Formula & Symmetry & System & Theory & Remark & Isotropic ¹⁷⁷Hf hyperfine coupling a [MHz] & Axial ¹⁷⁷Hf hyperfine coupling b (A∥ = a + 2b) [MHz] \\
\hline
monoclinic hafnium oxide & P2$_{1}$/c, No. 14 & niobium–fluorine complex ($\mathrm{Nb_{Hf}}$–$\mathrm{F_{i}}$), charge +1, spin 1/2, about C1 symmetry, nucleus: Hf with 7 O at 2.05 to 2.26 Å, 3.01 Å from the atom with the most spin & DD-PBE0 on HSE06 geometries & the isotropic part lacks core polarization & -6.32 & -0.27 \\
ordered Hf$_{0.5}$Zr$_{0.5}$O$_{2}$ & Pc, No. 7 & fluorine–tungsten complex ($\mathrm{F_{O}}$–$\mathrm{W_{Hf}}$), polar orthorhombic phase, Hf and Zr in alternate (001) planes, charge -1, spin 1, on the O site with 2 Hf and 1 Zr at a mean 2.11 Å, about C1 symmetry, nucleus: Hf with 7 O at 2.06 to 2.21 Å, 3.18 Å from the atom with the most spin & DD-PBE0 on HSE06 geometries & hardly checked against measurements for such a metal; the isotropic part lacks core polarization & 2.20 & 0.56 \\